DFT results

| compound | symmetry | system | theory | volume per atom [Å³/atom] |
|---|---|---|---|---|
| MgNi2Al | #123 | [110] axis strained uniaxially by +1.5% | DFT (PBEsol) | 12.8 |
| Au2Ga2GeO6 | #12 | at 9 gigapascals | optPBE-vdW | 12.4 |
| Ga2Al3 | #166 | - | BLYP | 19.4 |
| VPd2Au | #123 | - | mBEEF | 14.8 |
| MgZnSn | #186 | - | AM05 | 20.9 |
| CuAgCoBr4 | #82 | - | PBE0 | 29.4 |
| Ba2TlTaO6 | #225 | - | DFT (PBEsol) | 14.8 |
| Be3ZnS3Se | P3m1 | - | DFT (PBEsol) | 16.2 |